Simulation summary

| Crystal | Symmetry | System | Theory | Remark | Result |
|---|---|---|---|---|---|
| amorphous oxide of In and Ga in the atomic ratio 1:1 | - | In atom (with a share of the trapped electrons; neighbours O at 2.08, 2.23, 2.29 and 2.34 Å; nearest metal In at 2.87 Å; 2.04 Å from the defect) at an O vacancy holding one H (charge -1; as H on metal; the missing O was bonded to 4 In; nearest metals In at 2.0 Å, In at 2.1 Å, In at 2.3 Å, In at 2.4 Å and In at 3.8 Å) | LAK ΔSCF on r²SCAN geometries | not checked against measurements; a learned potential made the glass; it may ionize in a larger cell; metals trap two of the electrons, and in HSE06 such forms are almost never as stable as charge +1; without the cell's charged background, about 0.2 eV higher per unit of positive charge | core-level In 3d binding-energy shift (relative to its element's mean in the defect-free film) -0.92 eV |
| the reaction ScBr3* → ScBr2* + Br* on Al/Sc-terminated Al3Sc(111) precovered with 3.4 CH3CH(CH2)CH3 per nm² | - | 1.16 nm² cell | optB88-vdW//rev-vdW-DF2 | the same calculation in rev-vdW-DF2 missed its lab check on clean surfaces' barriers; the barrier may be too high, as the path starts above the reactants' lowest state; the saddle has no imaginary mode on a rigid slab; the layer rearranges into a higher form than its reference, and a lower one may exist; any barrier to entering the layer is left out | energy of the transition state relative to the gas-phase reactant -0.97 eV |
| nickel | Fm-3m | freestanding 3 nm (111) film, 15-layer slab | r²SCAN on rescaled PBEsol geometries | - | density of states at the Fermi level 1.12 states/(eV atom) |
| BN | F-43m | Br on N's site, with the pure elements as reservoirs | r²SCAN with HSE06 band edges | not converged with the cell's size; an unsure finite-size correction; not checked against measurements | formation energy with Fermi level in mid gap 12.45 eV; most stable charge with Fermi level in mid gap 2 e |
| reaction Mo(PhEt)2* → Mo(cyclo[C(CHCH3)CHCHCHCHCH])(PhEt)* + H* on Mo(110) precovered with 4.6 H per nm² | - | 1.75 nm² cell, PhEt: ethylbenzene | harmonic transition-state theory on rev-vdW-DF2 | this method missed its lab check on clean surfaces' barriers; may be too fast, as any rise to the separated fragments isn't counted | log10 of the forward rate constant in s⁻¹ (200 °C) 10.3; log10 of the forward rate constant in s⁻¹ (300 °C) 10.9; log10 of the forward rate constant in s⁻¹ (400 °C) 11.3 |
| clean InSb(110) surface | - | reaction AsH2C(CH3)3(g) → AsHC(CH3)3* + H* (dissociative adsorption; AsHC(CH3)3 goes to the In atom and H to the Sb atom) at two bonded surface atoms (bare In and bare Sb), surface cell area 1.80 nm² | RPBE//r²SCAN+rVV10 | not checked against measurements | adsorption energy before reaction (negative if bound) -0.04 eV; reaction energy (from the separated reactants to the product) 0.24 eV |
| OH⁻ attack on a WO2(OH)-OWO2OH cluster representing WO3 with W–O bond rupture in aqueous medium | - | 3 extra explicit H2O, [etchant] = 1 M, hydrolysis pathway | DLPNO-CCSD(T)/CBS//B3LYP-D4 plus ωB97M-V/SMD solvation | this method missed its lab check; the vibrations don't confirm a saddle; includes the metal's uptake of water; the metal may hold too few waters; forms with a further bridge, which can be much lower, were left out | Gibbs energy of the transition state relative to the separated reactants (W-O breaks, 25 °C) -70.5 kJ/mol |
| anatase TiO2 | I41/amd | Al on Ti's site next to F on O's site, charge +1, spin 1/2, about C1 symmetry, nucleus: Ti with 6 O at 1.84 to 2.07 Å, 2.07 Å from the atom with the most spin | HSE06 | a lower, rearranged state exists | net p spin on the atom (in its PAW sphere) -0.003 electrons; net d spin on the atom (in its PAW sphere) -0.023 electrons |